- tetragonal (P42/nmc) Hf0.5Zr0.5O2 with Mg on 9.38% of the cation sites and compensating vacancies on 4.69% of the O sites, stress-free, one quasi-random Zr15Hf14Mg3O61 cell: r2SCAN+rVV10 effective coordination number (ECN) of Mg 5.6, d_mean(Mg), bond length 2.122 Å, effective coordination number (ECN) of Hf 6.7, d_mean(Hf), bond length 2.129 Å, effective coordination number (ECN) of Zr 6.8, d_mean(Zr), bond length 2.157 Å
- B1 MgO with 2 substitutional Be on the Mg sublattice per 16-formula-unit supercell, disorder represented by one quasirandom cell (P1), (111) film with both in-plane strains at +2%: r2SCAN+rVV10 (remark: not checked against measurements) ECN of Mg 5.8, maximum displacement d_max of Mg from its ideal site 0.14 Å, maximum displacement d_max of O from its ideal site 0.22 Å
- tetragonal (P42/nmc) ZrO2 with Mg on 3.12% of the cation sites and compensating vacancies on 1.56% of the O sites, clamped to the polar phase's (111) plane at -1% biaxial strain, in its own lowest orientation, one quasi-random Zr31MgO63 cell: r2SCAN+rVV10 effective coordination number (ECN) of Mg 5.1, d_mean(Mg), bond length 2.099 Å, effective coordination number (ECN) of Zr 6.7, d_mean(Zr), bond length 2.154 Å, effective coordination number (ECN) of O 3.4, d_mean(O), bond length 2.152 Å
- tetragonal P42/nmc HfO2 with Mg substituting 9.38% of the cation sites and charge-compensating vacancies on 4.69% of the O sites, zero pressure, one Hf29Mg3O61 SQS: r2SCAN+rVV10 (remark: the tetragonal cell is distorted, and is tetragonal only on average; nearer to cubic than to tetragonal) effective coordination number (ECN) of Mg 5.3, d_mean(Mg), bond length 2.115 Å, effective coordination number (ECN) of Hf 6.7, d_mean(Hf), bond length 2.130 Å, effective coordination number (ECN) of O 3.5, d_mean(O), bond length 2.132 Å
- ZnO, layered hexagonal, buckling suppressed by constraint, Mg dopant on 66.7% of cation sites, epitaxially strained to the (0001) plane of the wurtzite phase at -1% biaxial strain, single Mg32Zn16O48 SQS: r2SCAN+rVV10 effective coordination number (ECN) of Mg 3.8, d_mean(Mg), bond length 1.901 Å, effective coordination number (ECN) of Zn 3.4, d_mean(Zn), bond length 1.883 Å, effective coordination number (ECN) of O 3.6, d_mean(O), bond length 1.895 Å
- Mg/Ta co-substituted rutile TiO2 (4 Mg and 8 Ta per 12 f.u., each replacing one Ti), lowest in energy of the arrangements tried, relaxed to σ_ij = 0, P42/mnm space group: r2SCAN+rVV10 (remark: not checked against measurements) ECN of Mg 6, maximum displacement d_max of Mg from its ideal site 0.00 Å, maximum displacement d_max of O from its ideal site 0.09 Å
- non-polar orthorhombic (Pbcn) HfO2 with Mg on 3.12% of the cation sites and compensating vacancies on 1.56% of the O sites, clamped to the polar phase's (001) plane at 0% biaxial strain, in its own lowest orientation, one quasi-random Hf31MgO63 cell: r2SCAN+rVV10 effective coordination number (ECN) of Mg 4.9, d_mean(Mg), bond length 2.044 Å, effective coordination number (ECN) of Hf 5.8, d_mean(Hf), bond length 2.086 Å, effective coordination number (ECN) of O 2.9, d_mean(O), bond length 2.087 Å
- polar orthorhombic (Pca21) Hf0.5Zr0.5O2 with Mg on 3.12% of the cation sites and compensating vacancies on 1.56% of the O sites, clamped to the polar phase's (001) plane at -3% biaxial strain, in its own lowest orientation, one quasi-random Zr16Hf15MgO63 cell: r2SCAN+rVV10 effective coordination number (ECN) of Mg 5.5, d_mean(Mg), bond length 2.099 Å, effective coordination number (ECN) of Hf 6.7, d_mean(Hf), bond length 2.119 Å, effective coordination number (ECN) of Zr 6.7, d_mean(Zr), bond length 2.133 Å
- wurtzite AlN with Mg on 25% of the cation sites and Hf on 25% of the cation sites, with the dopants confined to every second basal plane, stress-free, Al24Mg12Hf12N48 cell: r2SCAN+rVV10 effective coordination number (ECN) of Mg 3.8, d_mean(Mg), bond length 2.027 Å, effective coordination number (ECN) of Al 3.8, d_mean(Al), bond length 1.933 Å, effective coordination number (ECN) of Hf 3.9, d_mean(Hf), bond length 2.022 Å
- rock-salt MgO with 5 Be for Mg in 16 formula units, one quasi-random cell, stress-free, space group P1: r2SCAN+rVV10 (remark: not checked against measurements) ECN of Mg 5.6, maximum displacement d_max of Mg from its ideal site 0.25 Å, maximum displacement d_max of O from its ideal site 0.38 Å
- B1 MgO with 2 substitutional Be on the Mg sublattice per 16-formula-unit supercell, (111) film in coherent epitaxy on NbN, one quasi-random atomic arrangement of symmetry P1: r2SCAN+rVV10 (remark: not checked against measurements) ECN of Mg 5.7, maximum displacement d_max of Mg from its ideal site 0.20 Å, maximum displacement d_max of O from its ideal site 0.29 Å
- rock-salt MgO with 2 Be for Mg in 16 formula units, one quasi-random cell, (001) film clamped to the lattice of TiN, space group P1: r2SCAN+rVV10 (remark: not checked against measurements) ECN of Mg 5.8, maximum displacement d_max of Mg from its ideal site 0.14 Å, maximum displacement d_max of O from its ideal site 0.21 Å